ωB97X-D3(BJ) predicts that the reactant complex of the gas-phase reaction MoCl5 + SiH3NHSiH3 → Mo(N(SiH3)2)Cl4 + HCl (doublet; second reactant: a molecular model of an imide bridge; surface modeled: silicon nitride) has a ΔS with respect to the free reactants at 298 K and 1 bar of -204.5 J/(mol K), a net Hirshfeld charge on the first reactant moiety of -0.07 e and a net unpaired spin population on the atoms from the first reactant of 0.98.
HSE06 on r²SCAN geometries predicts that an O atom (bonded to 1 In, 2 Ga and 1 Zn; 2.93 Å from the defect) at an O vacancy holding two H (charge 0; as two H on metals; the missing O was bonded to 1 In and 2 Ga; nearest metals Ga at 1.6 Å, In at 2.2 Å, Ga at 2.5 Å, Zn at 2.9 Å and Ga at 3.6 Å) in low-density amorphous InGaZnO₄ (5.53 g/cm³) (remark: such values missed their lab check; a learned potential made the glass) has a ¹⁷O QCC (C_Q) of 2.46 MHz.
rev-vdW-DF2 gives the OH/NiSi(010) adlayer (Ni/Si-terminated substrate, axes b < a < c) (1.16 nm² cell) (remark: at best metastable in rev-vdW-DF2; lies above a mixture of thinner and denser layers in rev-vdW-DF2) a surface work function at 7.8 adsorbates/nm² of 4.90 eV and a Bader net charge per adsorbed species (mean) at 7.8/nm² of -0.77 e.
ωB97M-V//PBE0-D3(BJ) gives the gas-phase reaction MoCl(NMe2)4 → MoCl(NMe2)3 + NMe2 (remark: not checked against measurements) a BDE at 298 K of 168.7 kJ/mol, a ΔrG (298 K, 1 bar) of 113 kJ/mol, a ΔrG (500 K, 1 bar) of 75 kJ/mol and a ΔrG (700 K, 1 bar) of 39 kJ/mol.
r²SCAN+rVV10 gives SiHMe3 adsorbed on bare W(110) (coverage 0.88 per nm², reacted: split into SiC3H9 (on W) and H (on W), 1 Si-H bond opened) (remark: this method missed its lab check; other products may be lower) an adsorption energy with surface reaction, referenced to the gas-phase molecule (exothermic negative) of -2.35 eV.
ωB97X-D3(BJ) predicts that the transition state of the gas-phase addition MoO2F2 + HCHO → Mo(HCOO)(OH)F2 (triplet path, step 2 of 2) has a H-C bond length (bond that breaks during the reaction) of 1.33 Å, a H–C Mayer BO (bond cleaved in the reaction) of 0.54, a separation of the hydrogen and oxygen atoms between which the reaction forms a bond of 1.37 Å, a MBO of the H–O bond that forms in the reaction of 0.31, a separation of the carbon and oxygen atoms between which the reaction forms a bond of 1.43 Å and a MBO of the C–O bond that forms in the reaction of 0.82.
rev-vdW-DF2 gives AlCl3 adsorbed on bare Ru(10-10) (coverage 1.09 per nm², intact) (remark: the same calculation in r2SCAN+rVV10 missed its lab check; counts from the monomer, though the vapour can be largely dimers) an energy of adsorption, negative when adsorption is favorable of -3.24 eV.
RPBE-D3//r²SCAN+rVV10 predicts that CO-adsorbed hydroxylated bixbyite In₂O₃ (111) surface, 3.4 bridging OH groups/nm² (coverage 0.56 per nm², reacted: CHO2 (with OH from the surface, on In)) (remark: not checked against measurements; other products may be lower) has an adsorption energy with surface reaction, referenced to the gas-phase molecule (exothermic negative) of -0.23 eV.
rev-vdW-DF2 predicts that the reaction MoO2I2* + Zn* → MoO2I* + ZnI* on Mo(110) (remark: the barrier may be too low, as DFT didn't follow the whole path) has a TS Mo···I distance (bond cleavage) of 4.58 Å, a r(I···Zn) of the newly forming bond in the transition structure of 2.50 Å, a transition-state imaginary-mode wavenumber with immobile slab atoms, sign dropped of 11 cm⁻¹, a net charge on the adsorbate at the saddle point (Bader partitioning) of -2.25 e and a zero-point energy contribution to the forward activation barrier of -0.02 eV.
optB88-vdW//r²SCAN+rVV10 gives the reaction O-H* + MoO2Cl2 → O-MoO2Cl* + HCl at a full inhibitor layer of hexamethyldisilazane (bound by SiMe3(NHSiMe3) + H* → SiC3H9* + SiC3H11N; 2.7 per nm²) on amorphous Al₂O₃ surface with an OH density of 7.2 nm⁻² (1.11 nm² cell) (remark: not checked against measurements; from a constrained structure, not a true saddle; one patch of a glass that a learned potential made; the products lie above the transition state; the slab has a lower form) a ΔE‡ relative to the separated reactants of -0.11 eV.
HSE06 ΔSCF on r²SCAN geometries gives a Zn atom (neighbours O at 1.98, 1.98, 2.04, 2.08 and 2.43 Å; nearest metal Zn at 2.90 Å) in amorphous InGaZnO_x (In/Ga/Zn molar ratio 5/1/6) (defect-free, quenched sample 4) (remark: not checked against measurements; a learned potential made the glass) an EB(Zn 2p) − ⟨EB(Zn 2p, defect-free film)⟩ of 0.07 eV.
HSE gives Ru_Ge in diamond-cubic germanium (space group Fd3̄m, #227) (neutral) (remark: from a small supercell, whose images affect the defect strongly) a Ru self-force constant (same in all directions) of 16.8 eV/Å².
r²SCAN predicts that an In atom (bonded to 6 O; 2.44 Å from the defect) at interstitial H (charge -1; as a hydroxyl; nearest metals In at 2.4 Å, In at 2.5 Å, Ga at 2.9 Å, Ga at 2.9 Å and In at 3.1 Å) in amorphous InGaZnO_x (In/Ga/Zn molar ratio 4/2/3) (remark: such values missed their lab check, which had only other elements; a learned potential made the glass; it may ionize in a larger cell; metals trap two of the electrons, and in HSE06 such forms are almost never as stable as charge +1; includes a lasting rearrangement of the glass) has a QCC C_Q for In-115 of 262 MHz and an asymmetry ηQ of the quadrupole coupling tensor of 0.30.
r²SCAN+rVV10//rev-vdW-DF2 predicts that an adsorption layer of NO on the (210) facet of TiSi (silicon termination, cell edges b < c < a) (0.97 nm² cell) (remark: not checked against measurements; at best metastable in rev-vdW-DF2; may be too high, as it was run without spin) has a mean adsorption energy per adsorbate at 5.1 per nm² (negative values mean binding) of -2.96 eV and a mean adsorption energy per adsorbate at 6.2 per nm² (negative values mean binding) of -2.81 eV.
r²SCAN predicts that As_O in YAG (YAG) (space group Ia3̄d, #230) has a no. of unpaired electrons for defect charge +5 of 0.0, a no. of unpaired electrons for defect charge +4 of 1, a no. of unpaired electrons for defect charge +3 of 0.0, a no. of unpaired electrons for defect charge +1 of 0.0, a no. of unpaired electrons for defect charge 0 of 1 and a no. of unpaired electrons for defect charge -1 of 0.0.
transition-state theory on r²SCAN+rVV10 gives tetrakis(dimethylamido)molybdenum adsorbed on amorphous TiO₂ surface with an OH density of 4.1 nm⁻² (1.46 nm² cell, gas at 10 Pa) (remark: not checked against measurements; an electron probably moves on adsorption; one patch of a glass that a learned potential made) a common logarithm of the fraction of sites occupied by the intact molecule at equilibrium at 250 °C, disregarding reactions of 0.0.